DFT results

[HSE06+D3(BJ)] HfZrTiSSe5 (space group P1, triclinic): energy relative to the composition-weighted average of Hf2ZrSSe5 and ZrTi2SSe5 in their Cm forms = 8.020 meV atom⁻¹